{"compound": "B2 HfRu", "space_group": "Pm-3m", "system": "r2SCAN structure", "method": "PBEsol + Boltzmann transport with a constant relaxation time", "remark": "the same calculation in r2SCAN missed its lab check on Hall coefficients for a constant mean free path", "initial slope dρ_H/dB of the ordinary Hall resistivity at 295 K (negative if electron-like) [×10⁻¹⁰ m³/C]": 3.21}
{"compound": "CaAuCd", "space_group": "Pnma", "system": "relaxed using the r2SCAN functional, b the shortest axis and c the longest", "method": "LAK + Boltzmann transport with a constant mean free path", "remark": "the same calculation in r2SCAN missed its lab check; a component's sign depends on the scattering that is assumed", "ordinary low-field Hall coefficient RH for B ∥ a at 295 K (negative for electrons) [×10⁻¹⁰ m³/C]": 3.11, "low-field ordinary Hall constant at 295 K for a field applied along the b direction (positive if hole-like) [×10⁻¹⁰ m³/C]": -2.24, "ordinary Hall resistivity per unit field ρH/B at 295 K for weak B along c (negative for electron-like conduction) [×10⁻¹⁰ m³/C]": 1.61, "ordinary ⟨RH⟩ (295 K, B → 0, orientation average) [×10⁻¹⁰ m³/C]": 0.828}
{"compound": "ScPtGe", "space_group": "Pnma", "system": "relaxed using the r2SCAN functional, b the shortest axis and c the longest", "method": "r2SCAN with spin–orbit coupling + Boltzmann transport with a constant relaxation time", "remark": "the same calculation in r2SCAN missed its lab check on Hall coefficients for a constant mean free path; so anisotropic that a polycrystal's value can lie far from the mean", "ordinary low-field Hall coefficient RH for B ∥ a at 295 K (negative for electrons) [×10⁻¹⁰ m³/C]": 7.10, "low-field ordinary Hall constant at 295 K for a field applied along the b direction (positive if hole-like) [×10⁻¹⁰ m³/C]": 1.35, "ordinary Hall resistivity per unit field ρH/B at 295 K for weak B along c (negative for electron-like conduction) [×10⁻¹⁰ m³/C]": 2.48, "ordinary ⟨RH⟩ (295 K, B → 0, orientation average) [×10⁻¹⁰ m³/C]": 3.64}
{"compound": "LaNiC2", "space_group": "Amm2", "system": "r2SCAN structure, axes a < b < c", "method": "PBEsol + Boltzmann transport with a constant relaxation time", "remark": "the same calculation in r2SCAN missed its lab check on Hall coefficients for a constant mean free path; a component's sign depends on the scattering that is assumed; so anisotropic that a polycrystal's value can lie far from the mean", "ordinary low-field Hall coefficient RH for B ∥ a at 295 K (negative for electrons) [×10⁻¹⁰ m³/C]": 4.85, "low-field ordinary Hall constant at 295 K for a field applied along the b direction (positive if hole-like) [×10⁻¹⁰ m³/C]": 0.193, "ordinary Hall resistivity per unit field ρH/B at 295 K for weak B along c (negative for electron-like conduction) [×10⁻¹⁰ m³/C]": -0.665, "ordinary ⟨RH⟩ (295 K, B → 0, orientation average) [×10⁻¹⁰ m³/C]": 1.46}
{"compound": "LaPtAl", "space_group": "Pnma", "system": "relaxed using the r2SCAN functional, b the shortest axis and c the longest", "method": "PBEsol + Boltzmann transport with a constant relaxation time", "remark": "the same calculation in r2SCAN missed its lab check on Hall coefficients for a constant mean free path; the mean Hall coefficient's sign depends on the scattering that is assumed", "ordinary low-field Hall coefficient RH for B ∥ a at 295 K (negative for electrons) [×10⁻¹⁰ m³/C]": 10.0, "low-field ordinary Hall constant at 295 K for a field applied along the b direction (positive if hole-like) [×10⁻¹⁰ m³/C]": -7.12, "ordinary Hall resistivity per unit field ρH/B at 295 K for weak B along c (negative for electron-like conduction) [×10⁻¹⁰ m³/C]": 6.27, "ordinary ⟨RH⟩ (295 K, B → 0, orientation average) [×10⁻¹⁰ m³/C]": 3.05}
{"compound": "AuCu3-type YIn3", "space_group": "Pm-3m", "system": "r2SCAN structure", "method": "r2SCAN with spin–orbit coupling + Boltzmann transport with a constant mean free path", "remark": "the same calculation in r2SCAN missed its lab check", "initial slope dρ_H/dB of the ordinary Hall resistivity at 295 K (negative if electron-like) [×10⁻¹⁰ m³/C]": -0.791}
{"compound": "Li2AgIn", "space_group": "F-43m", "method": "RPBE + Boltzmann transport with electron-phonon scattering", "remark": "the same calculation in r2SCAN missed its lab check on Hall coefficients for a constant mean free path", "initial slope dρ_H/dB of the ordinary Hall resistivity at 295 K (negative if electron-like) [×10⁻¹⁰ m³/C]": 1.61, "phonon-limited Hall mobility μH at 295 K [cm²/(V s)]": 17}
{"compound": "Cu3Au-type LiAu3", "system": "r²SCAN geometry", "method": "PBEsol + Boltzmann transport with a constant relaxation time", "remark": "the same calculation in r2SCAN missed its lab check on Hall coefficients for a constant mean free path; the mean Hall coefficient's sign depends on the scattering that is assumed", "initial slope dρ_H/dB of the ordinary Hall resistivity at 295 K (negative if electron-like) [×10⁻¹⁰ m³/C]": 0.751}
{"compound": "L12 Al3Zr", "system": "r²SCAN geometry", "method": "r2SCAN with spin–orbit coupling + Boltzmann transport with a constant mean free path", "remark": "the same calculation in r2SCAN missed its lab check", "initial slope dρ_H/dB of the ordinary Hall resistivity at 295 K (negative if electron-like) [×10⁻¹⁰ m³/C]": -2.43}
{"compound": "YCoIn5", "space_group": "P4/mmm", "system": "r²SCAN geometry", "method": "LAK + Boltzmann transport with a constant relaxation time", "remark": "the same calculation in r2SCAN missed its lab check on Hall coefficients for a constant mean free path", "ordinary low-field Hall coefficient RH for B ∥ a at 295 K (negative for electrons) [×10⁻¹⁰ m³/C]": 2.61, "ordinary Hall resistivity per unit field ρH/B at 295 K for weak B along c (negative for electron-like conduction) [×10⁻¹⁰ m³/C]": -3.42, "ordinary ⟨RH⟩ (295 K, B → 0, orientation average) [×10⁻¹⁰ m³/C]": 0.602}
{"compound": "LuAu3", "space_group": "Pmmn", "system": "relaxed using the r2SCAN functional, a the shortest axis and b the longest", "method": "r2SCAN with spin–orbit coupling + Boltzmann transport with a constant mean free path", "remark": "the same calculation in r2SCAN missed its lab check; the mean Hall coefficient's sign depends on the scattering that is assumed", "ordinary low-field Hall coefficient RH for B ∥ a at 295 K (negative for electrons) [×10⁻¹⁰ m³/C]": -1.09, "low-field ordinary Hall constant at 295 K for a field applied along the b direction (positive if hole-like) [×10⁻¹⁰ m³/C]": 0.281, "ordinary Hall resistivity per unit field ρH/B at 295 K for weak B along c (negative for electron-like conduction) [×10⁻¹⁰ m³/C]": 2.25, "ordinary ⟨RH⟩ (295 K, B → 0, orientation average) [×10⁻¹⁰ m³/C]": 0.479}
{"compound": "Hf2InC MAX phase", "system": "r²SCAN geometry", "method": "r2SCAN with spin–orbit coupling + Boltzmann transport with a constant mean free path", "remark": "the same calculation in r2SCAN missed its lab check; the mean Hall coefficient's sign depends on the scattering that is assumed; so anisotropic that a polycrystal's value can lie far from the mean", "ordinary low-field Hall coefficient RH for B ∥ a at 295 K (negative for electrons) [×10⁻¹⁰ m³/C]": -1.08, "ordinary Hall resistivity per unit field ρH/B at 295 K for weak B along c (negative for electron-like conduction) [×10⁻¹⁰ m³/C]": 3.43, "ordinary ⟨RH⟩ (295 K, B → 0, orientation average) [×10⁻¹⁰ m³/C]": 0.426}
{"compound": "Heusler MgNi2In", "system": "r²SCAN geometry", "method": "r2SCAN + Boltzmann transport with a constant relaxation time", "remark": "this method missed its lab check on Hall coefficients for a constant mean free path; the mean Hall coefficient's sign depends on the scattering that is assumed", "initial slope dρ_H/dB of the ordinary Hall resistivity at 295 K (negative if electron-like) [×10⁻¹⁰ m³/C]": 0.101}
{"compound": "ZrCu4Ag", "space_group": "F-43m", "system": "r2SCAN structure", "method": "r2SCAN with spin–orbit coupling + Boltzmann transport with a constant mean free path", "remark": "the same calculation in r2SCAN missed its lab check; the mean Hall coefficient's sign depends on the scattering that is assumed", "initial slope dρ_H/dB of the ordinary Hall resistivity at 295 K (negative if electron-like) [×10⁻¹⁰ m³/C]": 0.739}
{"compound": "MgAgSb", "space_group": "F-43m", "system": "r2SCAN structure", "method": "r2SCAN + Boltzmann transport with a constant relaxation time", "remark": "this method missed its lab check on Hall coefficients for a constant mean free path; without dispersion, so weakly bound layers or chains may lie too far apart; the mean Hall coefficient's sign depends on the scattering that is assumed", "initial slope dρ_H/dB of the ordinary Hall resistivity at 295 K (negative if electron-like) [×10⁻¹⁰ m³/C]": -1.55}
{"compound": "NaAg2", "space_group": "Fd-3m", "system": "r²SCAN geometry", "method": "PBEsol + Boltzmann transport with a constant mean free path", "remark": "the same calculation in r2SCAN missed its lab check", "initial slope dρ_H/dB of the ordinary Hall resistivity at 295 K (negative if electron-like) [×10⁻¹⁰ m³/C]": -1.73}
{"compound": "skutterudite LaOs4Sb12", "system": "r²SCAN geometry", "method": "r2SCAN + Boltzmann transport with a constant mean free path", "remark": "this method missed its lab check", "initial slope dρ_H/dB of the ordinary Hall resistivity at 295 K (negative if electron-like) [×10⁻¹⁰ m³/C]": 20.9}
{"compound": "kingstonite (Rh3S4)", "system": "after r2SCAN structural relaxation, unit cell with c < a < b", "method": "LAK + Boltzmann transport with a constant relaxation time", "remark": "the same calculation in r2SCAN missed its lab check on Hall coefficients for a constant mean free path; the mean Hall coefficient's sign depends on the scattering that is assumed", "ordinary ⟨RH⟩ (295 K, B → 0, orientation average) [×10⁻¹⁰ m³/C]": -3.23}
{"compound": "Ba3CrN3", "space_group": "P63/m", "system": "r²SCAN geometry", "method": "HSE06 + Boltzmann transport with a constant relaxation time", "remark": "the same calculation in r2SCAN missed its lab check on Hall coefficients for a constant mean free path; the structure isn't fully relaxed; a component's sign depends on the scattering that is assumed; so anisotropic that a polycrystal's value can lie far from the mean; numerically unsure, as it hardly conducts in one direction", "ordinary low-field Hall coefficient RH for B ∥ a at 295 K (negative for electrons) [×10⁻¹⁰ m³/C]": 16.2, "ordinary Hall resistivity per unit field ρH/B at 295 K for weak B along c (negative for electron-like conduction) [×10⁻¹⁰ m³/C]": 614, "ordinary ⟨RH⟩ (295 K, B → 0, orientation average) [×10⁻¹⁰ m³/C]": 215}
{"compound": "Li5Sn2", "space_group": "R-3m", "system": "r²SCAN geometry", "method": "r2SCAN with spin–orbit coupling + Boltzmann transport with a constant relaxation time", "remark": "the same calculation in r2SCAN missed its lab check on Hall coefficients for a constant mean free path", "ordinary low-field Hall coefficient RH for B ∥ a at 295 K (negative for electrons) [×10⁻¹⁰ m³/C]": 4.21, "ordinary Hall resistivity per unit field ρH/B at 295 K for weak B along c (negative for electron-like conduction) [×10⁻¹⁰ m³/C]": 2.74, "ordinary ⟨RH⟩ (295 K, B → 0, orientation average) [×10⁻¹⁰ m³/C]": 3.72}
{"compound": "HfV2H4", "space_group": "I41/a", "system": "r2SCAN structure", "method": "PBEsol + Boltzmann transport with a constant relaxation time", "remark": "the same calculation in r2SCAN missed its lab check on Hall coefficients for a constant mean free path", "ordinary low-field Hall coefficient RH for B ∥ a at 295 K (negative for electrons) [×10⁻¹⁰ m³/C]": 0.756, "ordinary Hall resistivity per unit field ρH/B at 295 K for weak B along c (negative for electron-like conduction) [×10⁻¹⁰ m³/C]": 0.130, "ordinary ⟨RH⟩ (295 K, B → 0, orientation average) [×10⁻¹⁰ m³/C]": 0.547}
{"compound": "ordered Mg0.5Cd0.5", "space_group": "Pmma", "system": "relaxed using the r2SCAN functional, b the shortest axis and c the longest", "method": "r2SCAN + Boltzmann transport with a constant mean free path", "remark": "this method missed its lab check; the bands' parts of the mean Hall coefficient nearly cancel, so unequal scattering could change even its sign", "ordinary low-field Hall coefficient RH for B ∥ a at 295 K (negative for electrons) [×10⁻¹⁰ m³/C]": 2.17, "low-field ordinary Hall constant at 295 K for a field applied along the b direction (positive if hole-like) [×10⁻¹⁰ m³/C]": 1.07, "ordinary Hall resistivity per unit field ρH/B at 295 K for weak B along c (negative for electron-like conduction) [×10⁻¹⁰ m³/C]": 2.35, "ordinary ⟨RH⟩ (295 K, B → 0, orientation average) [×10⁻¹⁰ m³/C]": 1.86}
{"compound": "face-centered cubic Pb", "system": "r²SCAN geometry", "method": "LAK + Boltzmann transport with a constant mean free path", "remark": "the same calculation in r2SCAN missed its lab check; the mean Hall coefficient's sign depends on the scattering that is assumed", "initial slope dρ_H/dB of the ordinary Hall resistivity at 295 K (negative if electron-like) [×10⁻¹⁰ m³/C]": -0.327}
{"compound": "Zr5Sb3P", "space_group": "P63/mcm", "system": "r²SCAN geometry", "method": "HSE06 + Boltzmann transport with a constant mean free path", "remark": "the same calculation in r2SCAN missed its lab check", "ordinary low-field Hall coefficient RH for B ∥ a at 295 K (negative for electrons) [×10⁻¹⁰ m³/C]": -1.75, "ordinary Hall resistivity per unit field ρH/B at 295 K for weak B along c (negative for electron-like conduction) [×10⁻¹⁰ m³/C]": -9.87, "ordinary ⟨RH⟩ (295 K, B → 0, orientation average) [×10⁻¹⁰ m³/C]": -4.46}
{"compound": "SrRh2As2", "space_group": "I4/mmm", "system": "r²SCAN geometry", "method": "r2SCAN with spin–orbit coupling + Boltzmann transport with a constant mean free path", "remark": "the same calculation in r2SCAN missed its lab check; the mean Hall coefficient's sign depends on the scattering that is assumed", "ordinary low-field Hall coefficient RH for B ∥ a at 295 K (negative for electrons) [×10⁻¹⁰ m³/C]": 0.662, "ordinary Hall resistivity per unit field ρH/B at 295 K for weak B along c (negative for electron-like conduction) [×10⁻¹⁰ m³/C]": -1.66, "ordinary ⟨RH⟩ (295 K, B → 0, orientation average) [×10⁻¹⁰ m³/C]": -0.111}
{"compound": "HfRuSi", "space_group": "P-62m", "system": "r²SCAN geometry", "method": "PBEsol + Boltzmann transport with a constant relaxation time", "remark": "the same calculation in r2SCAN missed its lab check on Hall coefficients for a constant mean free path; so anisotropic that a polycrystal's value can lie far from the mean", "ordinary low-field Hall coefficient RH for B ∥ a at 295 K (negative for electrons) [×10⁻¹⁰ m³/C]": -0.820, "ordinary Hall resistivity per unit field ρH/B at 295 K for weak B along c (negative for electron-like conduction) [×10⁻¹⁰ m³/C]": -8.07, "ordinary ⟨RH⟩ (295 K, B → 0, orientation average) [×10⁻¹⁰ m³/C]": -3.24}
{"compound": "rock-salt ScAs", "space_group": "Fm-3m", "method": "r2SCAN + Boltzmann transport with electron-phonon scattering", "remark": "this method missed its lab check on Hall coefficients for a constant mean free path; may not be converged", "initial slope dρ_H/dB of the ordinary Hall resistivity at 295 K (negative if electron-like) [×10⁻¹⁰ m³/C]": 0.631, "phonon-limited Hall mobility μH at 295 K [cm²/(V s)]": 3.5}
{"compound": "LuCd2", "space_group": "P6/mmm", "system": "r²SCAN geometry", "method": "LAK + Boltzmann transport with a constant mean free path", "remark": "the same calculation in r2SCAN missed its lab check; the lattice has imaginary phonons at 295 K in one or more functionals; the mean Hall coefficient's sign depends on the scattering that is assumed", "ordinary low-field Hall coefficient RH for B ∥ a at 295 K (negative for electrons) [×10⁻¹⁰ m³/C]": -1.55, "ordinary Hall resistivity per unit field ρH/B at 295 K for weak B along c (negative for electron-like conduction) [×10⁻¹⁰ m³/C]": 2.33, "ordinary ⟨RH⟩ (295 K, B → 0, orientation average) [×10⁻¹⁰ m³/C]": -0.257}
{"compound": "ordered Mg0.5Hg0.5", "space_group": "Pm-3m", "system": "r²SCAN geometry", "method": "r2SCAN with spin–orbit coupling + Boltzmann transport with a constant relaxation time", "remark": "the same calculation in r2SCAN missed its lab check on Hall coefficients for a constant mean free path; the mean Hall coefficient's sign depends on the scattering that is assumed", "initial slope dρ_H/dB of the ordinary Hall resistivity at 295 K (negative if electron-like) [×10⁻¹⁰ m³/C]": 0.068}
{"compound": "TaRhTe4", "space_group": "Pmn21", "system": "relaxed using the r2SCAN functional, a the shortest axis and c the longest", "method": "r2SCAN with spin–orbit coupling + Boltzmann transport with a constant mean free path", "remark": "the same calculation in r2SCAN missed its lab check; without dispersion, so weakly bound layers or chains may lie too far apart; its Fermi surface is small, so slight doping could change this greatly; so anisotropic that a polycrystal's value can lie far from the mean", "ordinary low-field Hall coefficient RH for B ∥ a at 295 K (negative for electrons) [×10⁻¹⁰ m³/C]": 476, "low-field ordinary Hall constant at 295 K for a field applied along the b direction (positive if hole-like) [×10⁻¹⁰ m³/C]": 197, "ordinary Hall resistivity per unit field ρH/B at 295 K for weak B along c (negative for electron-like conduction) [×10⁻¹⁰ m³/C]": -18.2, "ordinary ⟨RH⟩ (295 K, B → 0, orientation average) [×10⁻¹⁰ m³/C]": 218}
{"compound": "Pd3Be", "space_group": "Cmcm", "system": "relaxed using the r2SCAN functional, a the shortest axis and b the longest", "method": "HSE06 + Boltzmann transport with a constant relaxation time", "remark": "the same calculation in r2SCAN missed its lab check on Hall coefficients for a constant mean free path", "ordinary low-field Hall coefficient RH for B ∥ a at 295 K (negative for electrons) [×10⁻¹⁰ m³/C]": -1.78, "low-field ordinary Hall constant at 295 K for a field applied along the b direction (positive if hole-like) [×10⁻¹⁰ m³/C]": -1.97, "ordinary Hall resistivity per unit field ρH/B at 295 K for weak B along c (negative for electron-like conduction) [×10⁻¹⁰ m³/C]": -1.47, "ordinary ⟨RH⟩ (295 K, B → 0, orientation average) [×10⁻¹⁰ m³/C]": -1.74}
{"compound": "Li2PdIn", "space_group": "F-43m", "system": "r²SCAN geometry", "method": "LAK + Boltzmann transport with a constant relaxation time", "remark": "the same calculation in r2SCAN missed its lab check on Hall coefficients for a constant mean free path; the mean Hall coefficient's sign depends on the scattering that is assumed", "initial slope dρ_H/dB of the ordinary Hall resistivity at 295 K (negative if electron-like) [×10⁻¹⁰ m³/C]": 0.540}